{"compound": "SrTiO₃–SrHfO₃ perovskite superlattice with (110) orientation", "system": "2:2 layering, zero stress, Pc, pc axes labelled a ≤ b, monodomain at 0 K, strain held fixed", "method": "PBEsol", "remark": "the same calculation in r2SCAN+rVV10 missed its lab check; the cell is polar, so this may be a frozen ferroelectric's response; omits the quantum motion that keeps real SrTiO3 non-polar", "mean out-of-plane relative permittivity over a field sweep of ±1 MV cm⁻¹": 66.4, "out-of-plane ΔP at E = 1 MV/cm [μC/cm2]": 5.79, "stored energy density U at 1 MV/cm along the stacking direction [J/cm³]": 2.88}
{"compound": "bare α-Al2O3(0001)", "system": "reaction Al* + B(CH3)3(g) → [1 B in Al's place]* + Al(CH3)3(g) at a top Al atom (originally bonded to 3 O), 1.37 nm² cell", "method": "ωB97M-V//r2SCAN+rVV10", "remark": "not checked against measurements", "conversion reaction energy [eV]": 0.84}
{"compound": "quartz (SiO₂)", "space_group": "P3₂21, No. 154", "system": "Zr_Si-F_O pair, charge 0, spin 1/2, about C1 symmetry, nucleus: Si with 3 O at 1.61 to 1.62 Å and 1 F at 1.69 Å, 3.01 Å from the atom with the most spin", "method": "PBEsol on HSE06 geometries", "remark": "this charge is never the stable one; the isotropic part lacks core polarization", "Si-29 contact hyperfine constant [MHz]": -145, "anisotropic part b of the silicon-29 hyperfine interaction (where A∥ = a + 2b) [MHz]": -12.2}
{"compound": "O interstitial near the o-Hf₀.₅Zr₀.₅O₂(100)/a-SiO₂ interface", "system": "in a-SiO₂, 0.8 Å from interface 2, nearest neighbours 1 O + 1 Si (q = +2) and 1 Hf + 2 Si (q = -2)", "method": "r²SCAN", "remark": "one site in one model; includes a wider rearrangement of the stack; its rebonding leaves an atom further out short of a bond; the same calculation in HSE06 missed its lab check", "Fermi energy, from the orthorhombic Hf₀.₅Zr₀.₅O₂ VBM, at which charge states +2 and +1 are equally stable [eV]": 0.51}